Calculated properties

- L12 Fe$_3$Ge, Sn$_{\mathrm{Fe}}$, 4.17% Sn: mBEEF D(E) averaged from about 0.4 eV below to about 0.4 eV above E$_F$ 0.559 states/eV per atom, degree of spin polarisation around E$_F$ -11.65 %, net spin magnetic moment per cell 55.81 μB, maximum site-projected spin moment 2.596 μB
- Nb3Co in Pm-3n, Rh substituting for Co, 1 in 8: r2SCAN+rVV10 D(E) averaged from about 0.4 eV below to about 0.4 eV above E$_F$ 0.921 states/eV per atom
- cubic WPt$_{12}$ in Im$\bar{3}$, #204, H$_{\mathrm{i}}^{×}$, 26-atom cell: r2SCAN D(E) averaged from about 0.4 eV below to about 0.4 eV above E$_F$ 0.968 states/eV per atom
- monoclinic PdAu$_2$Sn$_2$ in C2/c, #15, Sn$_{\mathrm{Pd}}^{×}$, 30-atom cell: PBEsol D(E) averaged from about 0.4 eV below to about 0.4 eV above E$_F$ 0.356 states/eV per atom
- hexagonal Co$_7$B$_3$ in P6$_3$mc, #186, Mn$_{\mathrm{Co}}$ (site 1 of 3), 1 in 28: r2SCAN+rVV10 D(E) averaged from about 0.4 eV below to about 0.4 eV above E$_F$ 0.635 states/eV per atom, degree of spin polarisation around E$_F$ -51.20 %, net spin magnetic moment per cell 39.3 μB, maximum site-projected spin moment 2.905 μB
- tetragonal Co$_3$GaAl$_2$ in P4/mmm, #123, Cu$_{\mathrm{Ga}}$, 1 in 4: HSE06 D(E) averaged from about 0.4 eV below to about 0.4 eV above E$_F$ 0.155 states/eV per atom
- orthorhombic Sc$_7$Si$_2$Te$_2$ in Imm2, #44, In$_{\mathrm{Si}}$, 1 in 6: PBEsol D(E) averaged from about 0.4 eV below to about 0.4 eV above E$_F$ 1.035 states/eV per atom
- tetragonal Fe$_4$Al$_3$B$_2$ in P4/mmm, #123, Si$_{\mathrm{Al}}$ (next to 2 Al, 4 B and 8 Fe), 1 in 12: HSE06 D(E) averaged from about 0.4 eV below to about 0.4 eV above E$_F$ 0.145 states/eV per atom